DFT results

MgSnBr6 (R-3, #148) by PBEsol (remark: doubtful: it relaxed to a cell whose proportions differ from the given one's by over 8%) -> m_e* 0.35 m_e
Zn3SeTe2 (P63mc) by HSE12 -> calculated band-gap energy 1.8 eV
GaAl2P3 (Cmc21) by SevenNet-l3i5 (machine-learned potential) -> volume per atom 21 Å³ per atom
La3ZnO6 (Cmc21, #36), neutral zinc antisite on the lanthanum site (Zn(La)) (site 1 of 2), 40 atoms/cell by HSE06 -> electronic DOS in a window of about ±0.4 eV centered on the Fermi energy 0.716 states/eV per atom